* hydroxylated (001) surface of monoclinic HfO2 with 7.6 bridging OH groups per nm², band of the O-H stretch of OH bonded to three Hf (one mode per cell) at the reacting site after the step O-H* + HfCl4 → O-HfCl3* + HCl, cell covering 1.1 square nanometres: r²SCAN+rVV10 (remark: not checked against measurements; the product may have lower forms) per-cell infrared absorption intensity for light polarized normal to the surface 6.5 km/mol
* molecule of O2 occupying an interstice of the amorphous InGaZnO4 network, site next to a void, relaxing at q = 0 to triplet O2 with no O–metal bonds, Fermi level at the CBM, referenced to gas-phase O2: DD-PBE0 (remark: a learned potential made the glass; not checked against measurements, and a related check on crystals missed; without dispersion; one site in one model; includes a lasting rearrangement of the glass) charged-state formation energy (q = -1) -0.56 eV, charged-state formation energy (q = -2) -1.35 eV
* zincblende Ge0.5Si0.5, nickel atom occupying a germanium lattice site (Ni_Ge): G0W0 from r²SCAN + r²SCAN relaxation energies (remark: less sure for a partly filled d or f shell; not converged with the cell's size; not checked against measurements) (-1/0) level relative to the valence band maximum 0.56 eV
* a 5-atom Mo cluster on Ru(0001), with a quarter layer of O in hcp hollows (2×2), lowest form found, unreacted with the surface: r²SCAN+rVV10 (remark: this method missed its lab check; a larger cell may hold a lower, longer shape; rests on an intact structure that is metastable against reacting with the surface; the slab's magnetism may be an artefact) binding energy per atom relative to isolated adatoms (positive = bound) 0.84 eV, energy to remove one atom from the cluster as an isolated adatom 1.07 eV, E/atom above the bulk metal 1.45 eV, mean adsorption energy per atom relative to free atoms (positive = exothermic) 4.54 eV, fragmentation energy into adsorbed clusters of 3 and 2 atoms 1.22 eV
* bare TiN(100) surface, dicarbonyl(cyclopentadienyl)cobalt adsorbed, cell footprint 1.16 nm²: optB88-vdW//r²SCAN+rVV10 (remark: not checked against measurements; the adsorbed molecule has a nearly broken bond) molecular adsorption energy (negative if bound) -2.08 eV
* gas-phase reaction Zr(NHiPr)(NMe2)3 → ZrH(NMe2)3 + HN=CMe2: ωB97M-V//PBE0-D3(BJ) (remark: not checked against measurements) ΔH_298K for the reaction 169.9 kJ mol⁻¹, reaction Gibbs energy, ΔrG, at T = 298 K and p = 1 bar 118 kJ mol⁻¹, reaction Gibbs energy, ΔrG, at T = 500 K and p = 1 bar 80 kJ mol⁻¹, reaction Gibbs energy, ΔrG, at T = 700 K and p = 1 bar 42 kJ mol⁻¹
* thermal ALD cycle MoBr4 / purge / SiH(CH3)3 / purge for Mo on Mo(110), doses: 10 Pa for 2 s then 100 Pa for 10 s, with 5 s purges: a mean-field microkinetic model on RPBE//rev-vdW-DF2 (worse than guessing on published processes) (remark: this model missed its lab check; saturation is unsure, as dense layers rebuild the surface; no growth of Mo, with solid C favoured; that may be false, as this functional puts deposition too far uphill) net growth per cycle (GPC) of Mo at 300 °C 0.00 atoms/nm²
* gaseous Ta(NEt2)3, name: tris(diethylamido)tantalum: ωB97M-V//ωB97X-D3(BJ) (remark: more diffuse functions might bind the anion more; the ion is at best metastable) Ta 5d character of the added electron's orbital in the geometry-optimised anion 86 %, Ta 6s character of the added electron's orbital in the geometry-optimised anion 6 %, rms radius of the added electron's orbital at the anion equilibrium geometry 1.6 angstrom
* gaseous Co(NO), name: nitrosylcobalt: PBE0-D3(BJ)//ωB97X-D3(BJ) (remark: a ground state's spin is unsure; lacks the spin-orbit correction; a species has a lower electronic state than the one used; not a one-electron transition, so may not be a spectrum's first strong band) vertical ionisation energy (VIE) 8.15 eV
* the gas-phase dissociation HO2 → O2 + H, parent molecule: hydroperoxyl radical: ωB97M-V//ωB97X-D3(BJ) (remark: not checked against measurements) dissociation energy at 0 K 2.05 eV
* a free-standing (112) film of 8 cation layers cut from tetragonal (P42/nmc) ZrO2, indexed on a 3.6 × 3.6 × 5.2 Å cell, with 3 HF taken up on each face per 37 Å² cell: r²SCAN+rVV10 (remark: not checked against measurements; it may have no barrier to the lower form; sensitive to the arrangement of H; only metastable; the k-mesh can miss a band edge) ionization energy averaged over both surfaces 7.91 eV, electron affinity averaged over both surfaces 3.17 eV, computed electronic band gap (counting any surface states) 4.7 eV
* barium–platinum neutral-atom pair in isolation, zero of energy at infinitely separated atoms, lowest electronic state obtained: scalar-relativistic CCSD(T) (remark: not checked against measurements; less sure, as one determinant describes the pair poorly) energy relative to the separated atoms at R = 0.8 Å 889.7 eV